## Co [P63/mmc], randomly placed interstitial C atoms, 6.2 per 100 lattice sites, begun with parallel moments
DFT (PBEsol) results
r.m.s. atomic displacement √⟨u²⟩ relative to the lattice sites: 0.07 Å
largest principal strain against the perfect crystal at equal volume (in any cell, uncertain by up to 2 points): 0.2 %
average interstitial–Co coordination number: 6

## ScAl [Pm-3m, No. 221], antisite disorder, long-range order parameter 0.75, where 1 is ordered and 0 random
DFT (PBEsol) results
r.m.s. atomic displacement √⟨u²⟩ relative to the lattice sites: 0.25 Å
largest principal strain against the perfect crystal at equal volume (in any cell, uncertain by up to 2 points): 2.4 %